Computed values

crystal  symmetry  functional  remark  energy released in the reaction with solid sulfur [eV per S atom]
FeCo5Ga2  I4/mmm  r2SCAN  the crystal is unstable  1.50